Calculated properties

Formula	Symmetry	Theory	V/N [Å^3/atom]
ordered NbSe$_{0.5}$S$_{1.5}$	Cm	r2SCAN+D3(BJ)	20.3